* S transport along the (10-13)/[1-210] symmetric tilt grain boundary in hexagonal close-packed Ru: DFT-PBEsol (remark: the same calculation in r2SCAN missed its lab check) substitutional sulfur energy relative to the most stable sulfur state there 0.00 eV, energy of the S–vacancy complex on Ru sites above the most stable S configuration there 1.10 eV, relative energy of the S interstitial or interstitialcy, referenced to the most stable S state there 0.07 eV